Computed values

SrAgGe (Pnma) by PBE => magnetic moment 0.00 μB per atom